Simulation summary

At the r2SCAN+rVV10 level, Pb5As3O12Cl in P63/m shows a computed energy gap of 3.5 eV. At the PBE level, Ca4La3As3 (calcium lanthanum arsenide) in P63mc shows a computed energy gap of 0.0 eV. According to r2SCANh, Ca6Sn5Si7O30 in P-1 has a computed energy gap of 5.1 eV. According to r2SCAN, TaCuSi (tantalum copper silicide) in Pnma (no spin) has a computed energy gap of 0.0 eV.